NH₂- and NH-covered beta-phase Si₃N₄(0001) (6.0 and 6.0 per nm², respectively), C atom (in a molecule with no bond to the surface; bonded to 3 H and C; one of 4 alike) of intact adsorbed Si(OEt)4, surface coverage 0.67 nm⁻² | r2SCAN ΔSCF on r2SCAN+rVV10 geometries (remark: its lab check passed, but had no case like this) | C 1s BE (vs. E_vac of the adsorbate-free surface, one-point calibration to experiment): 289.76 eV
2H-AlN, Si_Al-Sc_Al associate, charge +1, atom: Sc with 4 N at 2.03 to 2.09 Å, part of the defect | r²SCAN | ground-state Bader charge of Sc: 1.86 e
loss of one Cl atom from adsorbed RhCl₃ to the Rh(111) surface, leaving RhCl₂* and Cl*, at a CO precoverage of 9.9 per nm², slab area 1.01 × 10⁻¹⁴ cm² per cell | rev-vdW-DF2 | length of the breaking Rh-Cl bond in the transition state: 3.10 Å | imaginary frequency of the transition state (magnitude, rigid slab): 31 1/cm | transition-state net Bader charge of the adsorbate: -0.13 e | E_ZPE(TS) − E_ZPE(IS): -0.03 eV
OH-functionalized amorphous SiO₂ (4.1 groups/nm²), reaction O-H* + O-B(OiPr)2* → (O)2B(OiPr)* + iPrOH (later ligand exchange; following O-H* + B(OiPr)3 → O-B(OiPr)2* + iPrOH; the grafted B is bonded to one O of the surface), simulation box cross-sectional area: 1.45 nm2 | r2SCAN+rVV10 (remark: one patch of a glass that a learned potential made; charges from the smooth valence density) | transition-state Bader charge of the reacting boron atom: 2.41 e
H/Si(100)-(2×1) with one H at each end of every dimer, reaction Si-H* + Al(iBu)3 → Si-Al(iBu)2* + isobutane (ligand exchange on a hydrogen-ended surface), simulation box cross-sectional area: 1.18 nm2 | r2SCAN+rVV10 (remark: not checked against measurements) | reactant Ead (negative for exothermic adsorption): -0.86 eV | E_rxn (non-interacting reactants to non-interacting products): -0.99 eV | reaction energy ΔEr before product desorption, referenced to the separated reactants: -1.28 eV | ΔE_des (gaseous product): 0.30 eV
the aqueous cleavage of the Si-O bond of Si(C(CH3)3)(CH3)2-OSiH3 (a cluster model of a silylated oxide or low-k film) by water (helped by H3PO4), 3 further explicit waters, etchant at 1 mol/L, direct path with no adduct | ωB97M-V/SMD//B3LYP-D4 (remark: this method missed its lab check) | gas-phase electronic energy term in the Gibbs free energy barrier ΔG‡ at 25 °C: 72.3 kJ mol⁻¹ | continuum solvation term of the activation Gibbs energy ΔG‡ at 25 °C: -19.9 kJ mol⁻¹ | ZPE correction to the activation free energy at 25 °C: 10.3 kJ mol⁻¹ | thermal enthalpy component of the free energy barrier at 25 °C: -0.6 kJ mol⁻¹ | −TΔS‡ at 25 °C: 57.1 kJ mol⁻¹
CH₃CH₂C/Ir(100) adsorption system | r2SCAN+rVV10//rev-vdW-DF2 (remark: the same calculation in rev-vdW-DF2 missed its lab check) | formation energy w.r.t. CH₄(g) + H₂(g): 1.21 eV
interstitial oxygen close to the interface between Al₂O₃ and GaN(0001), 0.2 Å into the amorphous Al2O3 from interface 2, the N face, (000-1), of GaN against Al2O3, bonded to 3 Al at charge 0, bonded to 4 Al at charge -2, Fermi level at the VBM of GaN, against O2 molecules | HSE (remark: one site in one model; its depth differs with its charge; not checked against measurements) | formation energy, charge state -2: 3.94 eV
the reaction Mo((CH3)3CN)2Cl2* → Mo((CH3)3CN)2Cl* + Cl* on Mo(110) precovered with 5.7 CH3 per nm², 1.75 nm² cell | harmonic transition-state theory on r2SCAN+rVV10//rev-vdW-DF2 (remark: the same calculation in rev-vdW-DF2 missed its lab check on clean surfaces' barriers; the saddle has no imaginary mode on a rigid slab; may be too fast, as any rise to the separated fragments isn't counted) | log10 of the probability of reaction per impinging gas molecule at 300 °C, provided the layer does not block it: 0.0
initially bare WO₃(001) (monoclinic phase) + 1.8 HF/nm² adsorbed, periodic surface cell, 1.08 nm² in area | HSE06//r2SCAN+rVV10 | valence-band maximum (VBM) of the upper half-slab on the absolute vacuum scale: -9.13 eV | lowest unoccupied eigenvalue of the upper half of the slab, aligned to the vacuum level: -6.28 eV
gas-phase ligand exchange via proton transfer HfCl₄ + HN(CH₃)₂ → Hf(N(CH₃)₂)Cl₃ + HCl | PW6B95-D3(BJ)//ωB97X-D3(BJ) (remark: the same calculation in ωB97M-V missed its lab check on transition metals' reaction enthalpies) | heat of reaction ΔH at 298 K: 64.1 kJ mol⁻¹
reactant-side complex (gas-phase protolysis, Nb(CH₃)₃Cl₂ + CH₃OH → Nb(CH₃O)(CH₃)₃Cl + HCl), calculated as a singlet | ωB97M-V//ωB97X-D3(BJ) (remark: not checked against measurements) | relative enthalpy ΔH at 298 K (isolated reactants taken as zero): -31.8 kJ mol⁻¹